First-principles data

Q: What does PET-OMat-S (machine-learned potential) give for neutral Ga_Cu in GaMnCu2Se4 [I-42m, tetragonal] (32-atom supercell, referenced to the pure elements)?
A: The defect formation energy is -0.88 eV.

Task: estimate the GAM result for neutral V_O (next to 1 Ga) in Ga2InScO6 [Cm, monoclinic] (30-atom supercell, referenced to the pure elements) (remark: doubtful: it includes the strain energy of another functional's geometry).
Answer: defect formation energy 4.05 eV

Task: estimate the PET-OMat-S (machine-learned potential) result for neutral V_Ni (site 1 of 5) in Ni14FeSi [P4/mmm, tetragonal] (32-atom supercell, referenced to the pure elements).
Answer: defect formation energy 1.43 eV

Task: estimate the optB86b-vdW result for neutral V_Ni (6-fold site) in Ni5AgTe8 [I-4m2, tetragonal] (28-atom supercell, referenced to the pure elements) (remark: doubtful: it includes the strain energy of another functional's geometry).
Answer: defect formation energy 1.21 eV